We ran r2SCAN+rVV10 on a C atom (bonded to 2 O) of intact adsorbed CO2 on O-precovered Ru(0001) (0.25 ML, hcp sites, 2×2) (adsorption density 0.99 nm⁻²) and found that its shortest bond length C-O is 1.15 Å, its longest bond length C-O is 1.17 Å and its height above the adsorbate-free surface's top heavy atom is 1.8 Å.
We ran r2SCAN+rVV10 on a C atom (in CO2; bonded to 2 O, and to O of the surface) of reacted CO2 (inserted into a surface Si-O bond) on amorphous SiO2 with 4.1 OH per nm² (coverage 0.69 per nm²) (remark: one small patch, and a learned potential made the glass; the surface is metastable, as it has a lower form; other products may be lower) and found that its shortest bond length C-O is 1.20 Å, its longest bond length C-O is 1.35 Å, its bond length C-O (to the surface) is 1.33 Å and its height above the adsorbate-free surface's top heavy atom is -1.4 Å.